First-principles data

When LaPdAuAl2 (space group P4/nmm) is calculated with r2SCAN, the optical reflectivity R at 450 nm is 56 %, the optical reflectivity R at 550 nm is 56 %, the optical reflectivity R at 633 nm is 59 % and the optical reflectivity R at 650 nm is 59 %.
When ScTaAg (space group P4/nmm) is calculated with r2SCAN, the optical reflectivity R at 450 nm is 51 %, the optical reflectivity R at 550 nm is 52 %, the optical reflectivity R at 633 nm is 52 % and the optical reflectivity R at 650 nm is 53 %.
When Co₆Ge₂P (space group P6̄2m) is calculated with r2SCAN, the optical reflectivity R at 450 nm is 49 %, the optical reflectivity R at 550 nm is 53 %, the optical reflectivity R at 633 nm is 58 % and the optical reflectivity R at 650 nm is 58 %.
We ran r2SCAN on Ca₂Pt₃CuGe₄ (space group P4̄m2) and found that its optical reflectivity R at 450 nm is 47 %, its optical reflectivity R at 550 nm is 61 %, its optical reflectivity R at 633 nm is 67 % and its optical reflectivity R at 650 nm is 67 %.
When Rh₂MoIn (space group P4/mmm) is calculated with r2SCAN, the optical reflectivity R at 450 nm is 54 %, the optical reflectivity R at 550 nm is 61 %, the optical reflectivity R at 633 nm is 62 % and the optical reflectivity R at 650 nm is 62 %.
We ran r2SCAN on La₂Pd₃AuGe₄ (space group P4̄m2) and found that its optical reflectivity R at 450 nm is 42 %, its optical reflectivity R at 550 nm is 49 %, its optical reflectivity R at 633 nm is 48 % and its optical reflectivity R at 650 nm is 50 %.
We ran r2SCAN on MgMnAu2 (space group P4/mmm) and found that its optical reflectivity R at 450 nm is 62 %, its optical reflectivity R at 550 nm is 63 %, its optical reflectivity R at 633 nm is 61 % and its optical reflectivity R at 650 nm is 60 %.
We ran r2SCAN on BaAgAl₂ (space group Cmcm) and found that its optical reflectivity R at 450 nm is 48 %, its optical reflectivity R at 550 nm is 46 %, its optical reflectivity R at 633 nm is 50 % and its optical reflectivity R at 650 nm is 50 %.
When Ag5MgS4 (space group Immm) is calculated with r2SCAN, the optical reflectivity R at 450 nm is 25 %, the optical reflectivity R at 550 nm is 20 %, the optical reflectivity R at 633 nm is 18 % and the optical reflectivity R at 650 nm is 17 %.
We ran r2SCAN on Hf₃Pt₁₂Sn (space group P4/mmm) and found that its optical reflectivity R at 450 nm is 59 %, its optical reflectivity R at 550 nm is 56 %, its optical reflectivity R at 633 nm is 60 % and its optical reflectivity R at 650 nm is 60 %.
When ordered ZrGe₀.₅Si₀.₅ (space group P2₁/m) is calculated with r2SCAN, the optical reflectivity R at 450 nm is 44 %, the optical reflectivity R at 550 nm is 46 %, the optical reflectivity R at 633 nm is 52 % and the optical reflectivity R at 650 nm is 53 %.
When Y3Mg2Ag3 (space group Immm) is calculated with r2SCAN, the optical reflectivity R at 450 nm is 49 %, the optical reflectivity R at 550 nm is 61 %, the optical reflectivity R at 633 nm is 63 % and the optical reflectivity R at 650 nm is 63 %.
We ran r2SCAN on YFe₂Al₂B (space group P4/mmm) and found that its optical reflectivity R at 450 nm is 40 %, its optical reflectivity R at 550 nm is 43 %, its optical reflectivity R at 633 nm is 44 % and its optical reflectivity R at 650 nm is 45 %.
We ran r2SCAN on Ba5GeSi2 (space group I4/mcm) and found that its optical reflectivity R at 450 nm is 36 %, its optical reflectivity R at 550 nm is 46 %, its optical reflectivity R at 633 nm is 44 % and its optical reflectivity R at 650 nm is 44 %.
When Ca₃Mg₁₁ (space group Immm) is calculated with r2SCAN, the optical reflectivity R at 450 nm is 77 %, the optical reflectivity R at 550 nm is 79 %, the optical reflectivity R at 633 nm is 80 % and the optical reflectivity R at 650 nm is 80 %.
When Ti4Ni2P3 (space group Amm2) is calculated with r2SCAN, the optical reflectivity R at 450 nm is 48 %, the optical reflectivity R at 550 nm is 50 %, the optical reflectivity R at 633 nm is 51 % and the optical reflectivity R at 650 nm is 52 %.
When CaRhZnGe₂ (space group I4̄m2) is calculated with r2SCAN, the optical reflectivity R at 450 nm is 42 %, the optical reflectivity R at 550 nm is 39 %, the optical reflectivity R at 633 nm is 35 % and the optical reflectivity R at 650 nm is 36 %.
We ran r2SCAN on Pd4Pt4Zn (space group I4/mmm) and found that its optical reflectivity R at 450 nm is 63 %, its optical reflectivity R at 550 nm is 69 %, its optical reflectivity R at 633 nm is 72 % and its optical reflectivity R at 650 nm is 72 %.
We ran r2SCAN on LaAg₇Al₅ (space group Imm2) and found that its optical reflectivity R at 450 nm is 59 %, its optical reflectivity R at 550 nm is 64 %, its optical reflectivity R at 633 nm is 66 % and its optical reflectivity R at 650 nm is 66 %.
We ran r2SCAN on LaAg₄Au (space group F4̄3m) and found that its optical reflectivity R at 450 nm is 55 %, its optical reflectivity R at 550 nm is 46 %, its optical reflectivity R at 633 nm is 60 % and its optical reflectivity R at 650 nm is 61 %.
When Ba₂Pd₅As₄ (space group Fmmm) is calculated with r2SCAN, the optical reflectivity R at 450 nm is 39 %, the optical reflectivity R at 550 nm is 40 %, the optical reflectivity R at 633 nm is 45 % and the optical reflectivity R at 650 nm is 45 %.
We ran r2SCAN on SrCa2Pd2 (space group C2/c) and found that its optical reflectivity R at 450 nm is 40 %, its optical reflectivity R at 550 nm is 52 %, its optical reflectivity R at 633 nm is 60 % and its optical reflectivity R at 650 nm is 61 %.
When BaPdCuSi (space group R3m) is calculated with r2SCAN, the optical reflectivity R at 450 nm is 42 %, the optical reflectivity R at 550 nm is 58 %, the optical reflectivity R at 633 nm is 56 % and the optical reflectivity R at 650 nm is 55 %.
We ran r2SCAN+rVV10 on K2Cu2Te5 (space group Cmcm) and found that its optical reflectivity R at 450 nm is 30 %, its optical reflectivity R at 550 nm is 38 %, its optical reflectivity R at 633 nm is 34 % and its optical reflectivity R at 650 nm is 34 %.